{"compound": "ordered Zr0.5Ti0.5O2", "space_group": "P2_1/m", "system": "external pressure of 3 GPa", "method": "DFT-PBEsol", "remark": "doubtful: the cell's symmetry or starting geometry may have kept it from a lower structure", "CBM effective mass [m_e]": 1.10}
{"compound": "Pb3Nb2O8", "space_group": "C2", "method": "PBE+U", "CBM effective mass [m_e]": 1.00}
{"compound": "MgAl2ZrO6", "space_group": "P4/mmm", "method": "SCAN", "CBM effective mass [m_e]": 0.71}
{"compound": "MgZnSn2O6", "space_group": "Pm", "system": "+1.5% uniaxial strain along [010], other dimensions held", "method": "DFT-PBEsol", "CBM effective mass [m_e]": 0.14}
{"compound": "GaScB2N4", "space_group": "P-42m", "system": "+1.6% [110] uniaxial strain, lateral dimensions fixed", "method": "SCAN", "CBM effective mass [m_e]": 1.00}
{"compound": "hexagonal lanthanum(III) oxide", "space_group": "P-3m1", "system": "(0001) in-plane biaxial strain of +0.8%", "method": "TPSS", "remark": "doubtful", "CBM effective mass [m_e]": 1.34}
{"compound": "Li2ZnSnSe4", "space_group": "I-4", "method": "DFT-PBEsol", "CBM effective mass [m_e]": 0.23}
{"compound": "Mo2W2SSe7", "space_group": "P3m1", "system": "(0001) in-plane biaxial strain of -0.8%", "method": "PBE+D3(BJ)", "CBM effective mass [m_e]": 0.60}
{"compound": "Li2MnF6 (lithium hexafluoromanganate(IV))", "space_group": "P4_2/mnm", "system": "(001) in-plane biaxial strain of -2.4%", "method": "r2SCAN+rVV10", "remark": "doubtful", "CBM effective mass [m_e]": 3.23}
{"compound": "SnSSe", "space_group": "P-3m1", "system": "(0001) in-plane biaxial strain of +0.5%", "method": "DFT (LDA)", "CBM effective mass [m_e]": 0.30}
{"compound": "Ca3AsSb", "space_group": "Pmm2", "system": "(001) in-plane biaxial strain of +2%", "method": "DFT-PBE", "remark": "doubtful", "CBM effective mass [m_e]": 0.30}
{"compound": "Zn2Cd2Se3Te", "space_group": "Pmm2", "method": "GLLB-SC", "CBM effective mass [m_e]": 0.09}
{"compound": "TiGeO4", "space_group": "F-43m", "system": "lattice fixed to that of SiGeO4", "method": "DFT-PBEsol", "CBM effective mass [m_e]": 3.58}
{"compound": "PbSi2N4", "space_group": "I-42d", "method": "DFT-PBE", "CBM effective mass [m_e]": 0.27}
{"compound": "Zn3SSe2", "space_group": "P3m1", "system": "+1% [1-100] uniaxial strain, lateral dimensions fixed", "method": "DFT (LDA)", "CBM effective mass [m_e]": 0.11}
{"compound": "MnCdSe2", "space_group": "Pm", "system": "(100) in-plane biaxial strain of +3%", "method": "DFT-PBEsol", "CBM effective mass [m_e]": 0.14}